Calculated properties

trigonal silver dicyanamide (AgC2N3), ε_[1-100] = +2%, uniaxial by r2SCAN meta-GGA → density 3.342 g/cm³, mean distance to the nearest neighbour 1.334 Å, shortest distance from N to its first shell of neighbours 1.167 Å, longest distance from N to its first shell of neighbours 1.283 Å, mean transverse strain -0.642 %
W3In (Pm-3n) by r2SCAN meta-GGA → density 16.63 g/cm³, mean distance to the nearest neighbour 2.628 Å, lattice constant a 5.105 Å, mean distance from the W site to its 14 nearest neighbours 2.967 Å
Cs2TaF4 (Fmmm) by r2SCAN meta-GGA → density 6.226 g/cm³, mean distance to the nearest neighbour 2.420 Å, lattice constant a 6.104 Å, lattice constant b 6.108 Å, lattice constant c 14.96 Å, mean distance from the Ta site to its 6 nearest neighbours 2.165 Å
La2Ga3C (Imm2) by DFT (PBEsol) → density 6.932 g/cm³, mean distance to the nearest neighbour 2.467 Å, lattice constant a 3.946 Å, lattice constant b 8.936 Å, lattice constant c 6.780 Å, mean distance from the Ga site to its 3 nearest neighbours 2.328 Å
LaAg4 (I4/mmm) by r2SCAN meta-GGA → density 8.661 g/cm³, mean distance to the nearest neighbour 2.757 Å, lattice constant a 6.641 Å, lattice constant c 4.959 Å, mean distance from the Ag site to its 9 nearest neighbours 3.010 Å
In4P3Sb (Pmm2) by r2SCAN meta-GGA → density 5.018 g/cm³, mean distance to the nearest neighbour 2.594 Å, lattice constant a 4.286 Å, lattice constant b 8.589 Å, lattice constant c 6.059 Å, mean distance from P to its 4 nearest neighbours 2.579 Å
Sc2AgAl (Cmcm) by r2SCAN meta-GGA → density 4.721 g/cm³, mean distance to the nearest neighbour 2.856 Å, lattice constant a 6.928 Å, lattice constant b 9.654 Å, lattice constant c 4.728 Å, mean distance from the Al site to its 14 nearest neighbours 3.136 Å
WSe3 (P21/c) by DFT (PBEsol) → density 7.946 g/cm³, mean distance to the nearest neighbour 2.463 Å, lattice constant a 8.683 Å, lattice constant b 8.941 Å, lattice constant c 12.43 Å, β of the conventional cell 133.2 °
Rb2ThAu2Te4 (C2/m) by DFT (PBEsol) (remark: doubtful) → density 6.998 g/cm³, lattice constant a 17.89 Å, lattice constant c 8.180 Å, β of the conventional cell 111.9 °, mean distance from the Rb site to its 10 nearest neighbours 3.833 Å
strontium monoxide (P4_2/mnm) by HSE06 hybrid DFT → density 3.814 g/cm³, mean distance to the nearest neighbour 2.402 Å, lattice constant a 6.671 Å, lattice constant c 4.055 Å, mean distance from the Sr site to its 4 nearest neighbours 2.414 Å; vs observed: SrO (Fm-3m): density 5.04 g/cm³
Ga2Al2PN3 (Pmm2) by r2SCAN meta-GGA → density 4.304 g/cm³, mean distance to the nearest neighbour 1.973 Å, lattice constant a 3.307 Å, lattice constant b 6.758 Å, lattice constant c 4.598 Å, mean distance from the N site to its 4 nearest neighbours 1.963 Å
VCoSi (F-43m), +0.8% isotropic strain within the (001) plane by r2SCAN meta-GGA → density 5.822 g/cm³, mean distance to the nearest neighbour 2.338 Å, shortest distance from Co to its first shell of neighbours 2.338 Å, longest distance from Co to its first shell of neighbours 2.338 Å, strain normal to the (001) plane -0.600 %
AgGaSe2O8 (C2/m) by r2SCAN meta-GGA → density 4.820 g/cm³, mean distance to the nearest neighbour 1.732 Å, lattice constant a 8.142 Å, lattice constant b 5.402 Å, β of the conventional cell 92.48 °, mean distance from the Ga site to its 6 nearest neighbours 1.970 Å
MoNiCu (I4mm) by r2SCAN meta-GGA → density 9.697 g/cm³, mean distance to the nearest neighbour 2.524 Å, lattice constant a 2.615 Å, lattice constant c 10.93 Å, mean distance from the Mo site to its 12 nearest neighbours 2.640 Å
In2H2O2SeS (Pm) by r2SCAN meta-GGA → density 4.709 g/cm³, mean distance to the nearest neighbour 1.630 Å, lattice constant a 6.033 Å, lattice constant b 3.735 Å, lattice constant c 6.262 Å, β of the conventional cell 110.5 °
GaSiCN (P3m1) by r2SCAN meta-GGA → density 4.777 g/cm³, mean distance to the nearest neighbour 1.853 Å, lattice constant a 3.116 Å, lattice constant c 5.118 Å, mean distance from the Ga site to its 4 nearest neighbours 1.965 Å
Ga5C3N (P6_3mc) by r2SCAN meta-GGA → density 6.041 g/cm³, mean distance to the nearest neighbour 1.970 Å, lattice constant a 3.334 Å, lattice constant c 22.77 Å, mean distance from the Ga site to its first shell of neighbours 2.009 Å
VCrIr3Ni3 (P-6m2) by r2SCAN meta-GGA (remark: doubtful: two programs disagree under PBEsol) → density 14.12 g/cm³
LaPdGa2Si (I4mm) by r2SCAN meta-GGA → density 7.052 g/cm³, mean distance to the nearest neighbour 2.583 Å, lattice constant a 4.302 Å, lattice constant c 10.51 Å, mean distance from the Ga site to its 4 nearest neighbours 2.592 Å
Cd2Zn2STeSe2 (Amm2) by HSE06 hybrid DFT → density 5.265 g/cm³, mean distance to the nearest neighbour 2.505 Å, lattice constant a 4.199 Å, lattice constant b 8.412 Å, lattice constant c 12.02 Å, mean distance from Te to its 4 nearest neighbours 2.694 Å
CuTe2S (Cm) by r2SCAN meta-GGA → density 5.922 g/cm³, mean distance to the nearest neighbour 2.404 Å, lattice constant a 8.063 Å, lattice constant b 3.661 Å, lattice constant c 7.069 Å, β of the conventional cell 109.4 °
Y2PtIn (P4/mmm) by r2SCAN meta-GGA → density 8.489 g/cm³, mean distance to the nearest neighbour 3.084 Å, lattice constant a 3.564 Å, lattice constant c 7.512 Å, mean distance from the Pt site to its 8 nearest neighbours 3.020 Å
BaSrC2O6 (Pm) by r2SCAN meta-GGA → density 3.941 g/cm³, mean distance to the nearest neighbour 1.553 Å, lattice constant a 4.450 Å, lattice constant b 5.180 Å, lattice constant c 6.676 Å, β of the conventional cell 109.2 °
luzonite-type Ga3AlAs4 by r2SCAN meta-GGA → density 4.884 g/cm³, mean distance to the nearest neighbour 2.453 Å, lattice constant a 5.669 Å, mean distance from the As site to its 4 nearest neighbours 2.455 Å
Zn5Ag3Al4 (Cm) by DFT (PBEsol) → density 6.793 g/cm³, mean distance to the nearest neighbour 2.644 Å, lattice constant a 9.312 Å, lattice constant b 9.690 Å, lattice constant c 4.787 Å, β of the conventional cell 120.9 °
Co3NiSi8 (Pm-3m), +3% isotropic strain within the (110) plane by r2SCAN meta-GGA → density 4.903 g/cm³, mean distance to the nearest neighbour 2.313 Å, shortest distance from Co to its first shell of neighbours 2.309 Å, longest distance from Co to its first shell of neighbours 2.341 Å, strain normal to the (110) plane -2.662 %
Li2In2S3Se (C2) by HSE06 hybrid DFT → density 3.675 g/cm³, mean distance to the nearest neighbour 2.464 Å, lattice constant a 12.71 Å, lattice constant b 5.748 Å, lattice constant c 5.807 Å, β of the conventional cell 116.9 °
Au2Al2S2TeSe (P1) by r2SCAN meta-GGA → density 6.032 g/cm³, mean distance to the nearest neighbour 2.353 Å, lattice constant a 6.372 Å, lattice constant b 6.394 Å, lattice constant c 6.572 Å, mean distance from the Au site to its 4 nearest neighbours 2.752 Å
Mg6La4AgAu (Fmm2) by r2SCAN meta-GGA → density 5.168 g/cm³, mean distance to the nearest neighbour 3.078 Å, lattice constant a 6.966 Å, lattice constant b 10.34 Å, lattice constant c 17.95 Å, mean distance from the Au site to its 11 nearest neighbours 3.276 Å
Sc3Ni2Zn (P4/mmm) by DFT (PBEsol) → density 5.463 g/cm³, mean distance to the nearest neighbour 2.733 Å, lattice constant a 3.181 Å, lattice constant c 9.540 Å, mean distance from the Ni site to its 8 nearest neighbours 2.718 Å
LaHfCu2 (P4/mmm) by r2SCAN meta-GGA → density 9.210 g/cm³, mean distance to the nearest neighbour 2.849 Å, lattice constant a 3.341 Å, lattice constant c 7.179 Å, mean distance from the Cu site to its 13 nearest neighbours 3.075 Å
HfWNbC3 (I4mm) by r2SCAN meta-GGA → density 12.05 g/cm³, mean distance to the nearest neighbour 2.210 Å, lattice constant a 3.172 Å, lattice constant c 13.46 Å, mean distance from the W site to its 6 nearest neighbours 2.233 Å